Ca4SeTe3 [No. 65]
functional: r2SCAN+rVV10
formation energy: -2.01 eV/atom